First-principles data

DFT-r2SCAN run on Ta6Nb5Pt (Immm) finished: principal component of the electric field gradient at the platinum site = 1.65 ×10²¹ V/m², EFG asymmetry parameter η at the Pt site = 0.12
GW (G0W0 from r2SCAN) run on AgSnF5 (C2/c) finished: calculated lowest direct bandgap = 5.34 eV, calculated E_g^SOC = 5.26 eV, calculated minimum vertical band gap in the presence of SOC = 5.26 eV
r2SCAN+rVV10 run on PbTe (P63/mmc) finished: Fermi-level DOS including spin-orbit effects = 0.03 per eV per atom
DFT-r2SCAN run on pyrochlore Gd2Ir2O7 finished: principal component of the electric field gradient at the iridium site = -11.2 ×10²¹ V/m², EFG asymmetry parameter η at the Ir site = 0.00
a dielectric-dependent hybrid + spin-orbit coupling run on interface of KNbO3 with LaLu0.5Ga0.5O3 grown on KTaO3(001) (remark: the hole barrier from the first layer into the second missed its lab check) finished: valence band offset (KNbO3 relative to LaLu0.5Ga0.5O3) = -0.039 eV
r2SCAN+U shifted to the HSE06 gap run on K2FeCr2O8·2H2O (P-1) finished: absorption threshold for vertical transitions at α = 10 μm⁻¹ = 3.17 eV, direct absorption coefficient at 589 nm = 6.3 per μm
HSE06 + spin-orbit coupling run on Cu2ZnSiSe2S2 (Fmm2), holes finished: Seebeck coefficient at 600 K and a carrier concentration of 1e+18 cm⁻³ = 650 μV K⁻¹, Seebeck coefficient at 600 K and a carrier concentration of 1e+19 cm⁻³ = 454 μV K⁻¹, Seebeck coefficient at 600 K and a carrier concentration of 1e+20 cm⁻³ = 271 μV K⁻¹, Seebeck coefficient at 600 K and a carrier concentration of 1e+21 cm⁻³ = 132 μV K⁻¹
r2SCAN + spin-orbit coupling run on FePt2 (Cmcm) finished: MCA constant = 0.039 MJ/m³, MAE = 0.010 meV per magnetic atom
r2SCAN+rVV10 run on LaIrI (P-3m1) finished: principal component of the electric field gradient at the iridium site = 15.2 ×10²¹ V/m², EFG asymmetry parameter η at the Ir site = 0.00
r2SCAN with HSE06 band edges run on Zn2SnO4 (Cmmm), Al_Zn center, Δμ at the growth limit of lowest defect ΔH_f (remark: further charges may be stable) finished: formation energy E_f of the defect with charge 0 for a Fermi level at the top of the valence band = 0.46 eV
DFT-r2SCAN run on Ru2AuAl3 (Cmmm) finished: unsigned quadrupole coupling constant (QCC) of Au = 394 MHz, highest-frequency Au NQR line = 198 MHz
DFT-r2SCAN run on AuBiAs (P3m1) finished: principal component of the electric field gradient at the gold site = 8.24 ×10²¹ V/m², EFG asymmetry parameter η at the Au site = 0.00, unsigned quadrupole coupling constant (QCC) of Au = 109 MHz, highest-frequency Au NQR line = 54.5 MHz
r2SCAN + spin-orbit coupling run on As2TeSe2 (C2/m) (remark: The undoped crystal's own electrons and holes change the coefficient by 10 μV/K or more up to 10¹⁸ per cm³ at 600 K and up to 10¹⁹ at 900 K, and the second set's often at heavier doping and lower temperature too. Those values, of which some even have their sign reversed, hang on the gap, and on giving electrons and holes the same relaxation time. r2SCAN usually makes a gap too narrow. HSE06 gives these bands a gap of 0.91 eV) finished: thermoelectric power of the undoped crystal along its least conducting principal axis at 900 K = 85 μV K⁻¹
r2SCAN + spin-orbit coupling run on AuAlS2 (P63/mmc) finished: S (undoped, 900 K) = -573 μV K⁻¹
DFT-r2SCAN run on HfTiIr (Imma) finished: principal component of the electric field gradient at the iridium site = -19.5 ×10²¹ V/m², EFG asymmetry parameter η at the Ir site = 0.22, unsigned quadrupole coupling constant (QCC) of Ir = 385 MHz, highest-frequency Ir NQR line = 194 MHz
r2SCAN+U run on CaCoP4O12 (C2/c), at 300 K finished: a-axis lattice thermal conductivity = 1.8 W/(m·K), κ_L along b = 2.4 W/(m·K), lattice thermal conductivity κ_l in the c direction = 1.8 W/(m·K)
DFT-r2SCAN run on Ba2CaPdO6 (Fm-3m) finished: spin-wave stiffness constant D = 760 meV Å², micromagnetic exchange stiffness = 4.2 pJ/m
DFT-r2SCAN run on GeSiON2 (P21) finished: one-dimensional rms displacement of Ge atoms at 298 K = 0.057 Å, one-dimensional rms displacement of Si atoms at 298 K = 0.057 Å, one-dimensional rms displacement of O atoms at 298 K = 0.087 Å, one-dimensional rms displacement of N atoms at 298 K = 0.070 Å
r2SCAN with HSE06 band edges run on BaTiF6 (R-3m), Y on Ba's site, in the growth that favours it most (remark: further charges may be stable) finished: defect formation energy at mid-gap = -0.48 eV
DFT-r2SCAN run on Sr5Pd2Au (I4/mcm), recoil-free γ-ray resonance absorption by gold-197 finished: electric quadrupole splitting at the gold nucleus = -1.72 mm/s, principal component of the electric field gradient at the gold site = -16.2 ×10²¹ V/m², EFG asymmetry parameter η at the Au site = 0.00
r2SCAN + spin-orbit coupling run on Ba2CoO4 (Cmcm) finished: orbital contribution to the Co magnetic moment with spins oriented along [0 1 0.08] = 0.039 Bohr magnetons, orbital moment per Co atom (M ∥ a) = 0.040 Bohr magnetons
DFT-r2SCAN run on La5Au2C2 (Pbam), recoil-free γ-ray resonance absorption by gold-197 finished: electric quadrupole splitting at the gold nucleus = 3.25 mm/s, principal component of the electric field gradient at the gold site = 28.6 ×10²¹ V/m², EFG asymmetry parameter η at the Au site = 0.67
DFT-r2SCAN run on CoIrZnAl (F-43m), recoil-free γ-ray resonance absorption by iridium-193 finished: δ(Ir) relative to metallic Ir = 0.14 mm/s, electric quadrupole splitting at the iridium nucleus = -0.01 mm/s, principal component of the electric field gradient at the iridium site = -0.047 ×10²¹ V/m², EFG asymmetry parameter η at the Ir site = 0.00
DFT-r2SCAN run on Ca2Pt3Si (R-3m) finished: principal component of the electric field gradient at the platinum site = -18.4 ×10²¹ V/m², EFG asymmetry parameter η at the Pt site = 0.88